Within r²SCAN shifted to the HSE06 gap, Li5RuO5 (C2/m, monoclinic) is found to have a 589 nm refractive index along an indicatrix axis inclined at 5° to a of 2.24, an index of refraction at 589 nm almost perpendicular to the ab-plane of 2.29 and a n (E ∥ b, λ = 589 nm) of 2.60.